Calculated properties

Task: estimate the RPBE//rev-vdW-DF2 result for Mo(PhMe) adsorbed on Mo(110) precovered with 9.1 O per nm² (1.75 nm² cell) (remark: the same calculation in rev-vdW-DF2 missed its lab check on clean surfaces).
Answer: formation energy referenced to solid Mo and gas-phase CH4 and H2 8.22 eV

Q: What does HSE06 on r²SCAN geometries give for argon interstitial at the extrinsic Frank partial in Si [Fd-3m, No. 227] (Burgers vector 1/3⟨111⟩, line along ⟨110⟩, fault plane (111), core structure: 5/7 ring, with every atom fourfold, one defect per 15.4 Å of line) (remark: the same calculation in r2SCAN missed its lab check)?
A: The dislocation binding energy of the defect with charge 0, positive if attractive is 2.92 eV and the dislocation binding energy of the defect with charge -1, positive if attractive is 3.42 eV.

Task: estimate the r²SCAN result for the Co_Al-N_i pair in Al [Fm-3m, No. 225] (108-site supercell, pair separation 3.46 Å, 2 common host neighbors, N coordinated by 4 Al).
Answer: Co magnetic moment 0.02 Bohr magnetons and N magnetic moment 0.00 Bohr magnetons

Q: What does DD-r²SCAN + one-dimensional multiphonon theory with HSE06 coupling give for a vacancy of O next to a vacancy of O in alpha-quartz SiO2 [P3221] (net spin 1 μB at charge +1 and 0 μB at charge 0, in a metastable form at charge 0) (remark: one charge is never the lowest (negative U); other routes probably dominate; depends on where the coupling is taken; such values missed their lab check badly, and real capture can be far faster)?
A: The direct nonradiative multiphonon electron capture cross section at T = 300 K, initial charge state +1 is 5.7e-23 cm².